compound; method; remark; result
amorphous Al2O3 with a crystalline Ru3W overlayer, interfacial oxygen 2 nm⁻²; r2SCAN with HSE06 band edges; "a learned potential made the glass; doubtful"; ΦBp 3.846 eV
junction between YScO3 and SrSnO3 (substrate: KNbO3(001)); a dielectric-dependent hybrid with spin–orbit coupling; this method failed a lab check: barrier for electrons; ΔEc (SrSnO3 relative to YScO3) -2.788 eV
I4/mcm Ta5Si3(110) on Pm-3m RbCaF3(110); r2SCAN+rVV10 with HSE06 band edges; this method failed a lab check: a barrier's change between two metals on one substrate; "ΦBn 1.86 eV; ΦBp 6.86 eV"
Pd(001) on Bi2O3(−101) (bismite structure); r2SCAN+rVV10; -; interfacial distance 2.15 Å
amorphous ZrO2 with a largely disordered Ir3Pb overlayer; r2SCAN with HSE06 band edges; "a learned potential made the glass; doubtful"; ΦBp 3.244 eV
interface between PtSi and Si(111), with interfacial Mo; r2SCAN with HSE06 band edges; this method failed its lab check; "ΦBn 0.67 eV; ΦBp 0.45 eV"
Mo(110)/TiO2-ended SrTiO3(001); r2SCAN+rVV10 with HSE06 band edges; -; ΦBn 0.18 eV
Fm-3m ZrB12(110) on Fd-3m La2Zr2O7(110); r2SCAN+rVV10 with HSE06 band edges; this method failed a lab check: a barrier's change between two metals on one substrate; "ΦBn 2.19 eV; ΦBp 3.36 eV"